Computed values

When ZnO (space group Pm-3n) is calculated with r2SCAN, the formation energy is -1.53 eV per atom. In experiments on ZnO (zincite, P63mc), the formation enthalpy is -348.3 kJ/mol (298 K).
When Sc4Ti3WN8 (space group Pmmn) is calculated with r2SCAN, the formation energy is -1.89 eV per atom.